{"compound": "TlAlAs2S5", "space_group": "P1", "method": "r²SCAN", "rigidity modulus [GPa]": 7, "Young modulus [GPa]": 19}
{"compound": "NiHg3", "space_group": "P-3m1", "method": "r²SCAN", "rigidity modulus [GPa]": 18, "Young modulus [GPa]": 49}
{"compound": "Al2BeC36Si34", "space_group": "No. 8", "method": "r²SCAN", "rigidity modulus [GPa]": 196, "Young modulus [GPa]": 455}
{"compound": "Pt4SnSi3", "space_group": "P21", "method": "r²SCAN", "rigidity modulus [GPa]": 41, "Young modulus [GPa]": 114}